substitutional Mn on the Ru sublattice at the Σ9 (221)/[1-10] STGB in CsCl-type RuAl, one impurity atom per 0.80 nm² by r2SCAN (remark: not checked against measurements) → segregation energy from a substitutional site in bulk RuAl (negative if bound) (most stable site) -0.35 eV
Mo occupying Ru sites at the coincidence-lattice interface of RuAl(110) against Si-terminated SiC(111) of the 3C polytype, one impurity atom per 1.64 nm², near-coincidence match of 13:20 surface cells, in-plane rotation 16.1°, misfit accommodated by straining SiC 0.8% and -1.3% by RPBE (remark: not checked against measurements; an idealized interface, with no sites tried inside the SiC) → segregation energy from a substitutional site in bulk RuAl (negative if bound) (most stable site) -0.55 eV